First-principles data

## Rb3CaV2F9 (P-3m1)
r²SCAN+U results
mean Bader basin volume V_Bader of Rb: 23.6 Å^3
mean Bader basin volume V_Bader of Ca: 11.1 Å^3
mean Bader basin volume V_Bader of V: 10.2 Å^3
mean Bader basin volume V_Bader of F: 14.6 Å^3

## Cs₅OCl₂F (Cmc2₁)
DFT-HSE06 results
calculated VBM–CBM gap: 2.9 eV

## SrLaCo₂Si₂ (P4mm)
DFT-r2SCAN results
interband imaginary permittivity ε″ at 0.5 eV: 56
interband imaginary permittivity ε″ at 0.75 eV: 35
interband imaginary permittivity ε″ at 1 eV: 27
interband imaginary permittivity ε″ at 1.25 eV: 21
interband imaginary permittivity ε″ at 1.5 eV: 19
interband imaginary permittivity ε″ at 2 eV: 15

## La2PdAu3Si4 (P-4m2)
DFT-r2SCAN results
CIELAB lightness L*: 76
CIELAB a* (+ red, − green): -1
CIELAB yellow-blue coordinate b*: -1
CIELAB chroma: 1

## C26H24CdF2N8O10 (P-1)
DFT-HSE06 results
calculated VBM–CBM gap: 4.2 eV

## Cs₂(SH)Cl (P4/nmm)
DFT-HSE06 results
calculated minimum direct band gap: 5.00 eV
calculated energy gap including spin-orbit interaction: 4.99 eV

## AlGe (Imm2)
DFT-r2SCAN results
ωp: 5.64 eV
Fermi-surface rms average of vF: 11.6 ×10⁵ m/s
ρ0 × λ: 20.5 ×10⁻¹⁶ Ω m²
lowest plasma frequency ωp: 1.84 eV
maximum plasma energy ħω_p: 9.13 eV
ρλ product along the best axis: 8.80 ×10⁻¹⁶ Ω m²

## AgNi₄Se₈ (F4̄3m)
DFT-r2SCAN results
CIELAB lightness L*: 74
CIELAB a* (+ red, − green): 2
CIELAB yellow-blue coordinate b*: 5
CIELAB chroma: 5

## Gd₂Ge₂O₇ (C2/m)
DFT-r2SCAN results
density-of-states mass of conduction electrons: 0.48 m_0
electron effective density of states (Nc) at 300 K: 8.4e+18 per cm³
gap to the next-higher conduction band in the same spin channel: 0.53 eV
mh*: 3.5 m_0
m*_DOS,h: 5.5 m_0
effective valence band density of states (300 K): 3.3e+20 per cm³

## CaFeF₅ (C2/c)
r²SCAN+U results
average Bader charge of Ca: 1.72 e
average Bader charge of Fe: 2.16 e
average Bader charge of F: -0.78 e

## Ni₃VTe₄ (P4̄3m)
DFT-r2SCAN results
density of states at the Fermi level with spin-orbit coupling: 0.53 per eV per atom

## La₆Rh₂O (P2₁/c)
DFT-r2SCAN results
D(EF): 0.81 per eV per atom